Compound	Functional	Remark	Result
reaction 1/2 [RhCl(CO)2]2(g) + 1/2 [AlCl3]2(g) + 2 H2(g) → RhAl(s) + 2 CO(g) + 4 HCl(g)	RPBE//rev-vdW-DF2	this method missed its lab check, putting depositions too far uphill	reaction free energy with each gas at 1 bar (300 °C) 0.34 eV; reaction free energy with each gas at 1 bar (400 °C) -0.08 eV
the reaction 1/2 [RhCl(CO)2]2(g) + 1/4 N2H4(g) → Rh(s) + 2 CO(g) + 1/4 N2(g) + HCl(g)	rev-vdW-DF2	this method missed its lab check, putting depositions too far uphill	reaction free energy with each gas at 1 bar (200 °C) -0.27 eV; reaction free energy with each gas at 1 bar (300 °C) -0.62 eV
reaction Ni(PF₃)₄(g) + 1/2 Si₂H₆(g) → NiSi(s) + 4 PF₃(g) + 3/2 H₂(g), per Ni(PF₃)₄ consumed	optB88-vdW//rev-vdW-DF2	this method missed its lab check, putting depositions too far uphill	reaction free energy with each gas at 1 bar (200 °C) -2.26 eV; reaction free energy with each gas at 1 bar (300 °C) -2.83 eV; reaction free energy with each gas at 1 bar (400 °C) -3.40 eV
Ni(PF₃)₄(g) + 2 SiH₂I₂(g) → NiSi₂(s) + 4 PF₃(g) + 4 HI(g)	rev-vdW-DF2	this method missed its lab check, putting depositions too far uphill	reaction free energy with each gas at 1 bar (200 °C) -0.66 eV
reaction of gaseous Ni(PF₃)₄ with 1/2 equivalents of gaseous [AlCl₃]2 and 3/2 equivalents of gaseous H₂ to give solid NiAl, 4 PF₃(g) and 3 HCl(g)	RPBE//rev-vdW-DF2	this method missed its lab check, putting depositions too far uphill	reaction free energy with each gas at 1 bar (200 °C) 0.24 eV; reaction free energy with each gas at 1 bar (300 °C) -0.39 eV